Simulation summary

Crystal, Symmetry, System, Theory, Volume [Å³ per atom]
NaLiRaSnSe4, "I-4, No. 82", "biaxial ε∥ = -0.8%, (001) plane", PBEsol, 28.2